DFT results

Compound	Symmetry	Case	Method	Remark	Electron affinity [eV]	expt.
CdIn2Se4	I-42m	(101) surface, 15.5 Å film	PBE+D3	-	4.78	-
cotunnite-type CaH$_2$(010) surface	Pnma	film 8.9 angstroms in thickness	DFT-r2SCAN	-	0.93	-
Pb$_2$TeSe	-	nanosheet	DFT-r2SCAN	-	3.37	-
Ga$_5$As$_2$Sb$_3$(11$\bar{2}$0) surface	R3m	film 8.5 angstroms in thickness	r2SCAN+rVV10	-	4.00	-
CaHBr	P4/nmm	nanosheet, N = 3 layers	PBE+D3(BJ)	-	2.75	-
HAlO$_2$	-	neutral O vacancy defect (4-fold site) in a sheet, 32-atom simulation cell	DFT-HSE06	doubtful	1.01	-
AlGa$_4$PAs$_4$(010) surface	Cm	film 7.9 angstroms in thickness	DFT-r2SCAN	-	4.05	-
wurtzite GaSb	P63mc	(10-10) surface, 15.2 Å film	DFT-PBE	-	4.06	GaSb (zinc blende, F-43m): electron affinity 4.06 eV
MoCaO$_4$(001) surface	I4$_1$/a	film 8.3 angstroms in thickness	DFT-r2SCAN	-	3.98	-
As$_4$S$_3$Se$_3$	Cm	nanosheet, N = 2 layers	PBE+D4	doubtful	4.40	-
stishovite (SiO$_2$)	-	(100)-oriented surface, film 4.2 angstroms in thickness	RPBE	-	4.31	SiO2 (phase not stated): electron affinity 0.9 eV
InSb	-	slab cut parallel to the (110) plane, approximately 9 Å thick, with As on the outermost Sb sites	DFT-PBEsol	-	4.22	-
β-GaSe	P6$_3$/mmc	nanosheet, N = 2 layers	DFT-r2SCAN	-	3.63	GaSe (phase not stated): electron affinity 3.35 eV
CuPt-ordered InGaAs2	R3m	(11-20) surface, 10.4 Å film	DFT-PBEsol	-	4.17	-
BiSbTe$_3$	P2/m	nanosheet, N = 2 layers	DFT-PBE	-	4.34	-
w-BN(11$\bar{2}$0) surface	P6$_3$mc	film 12.7 angstroms in thickness	DFT-r2SCAN	-	2.34	BN (cubic, F-43m): electron affinity -0.3 eV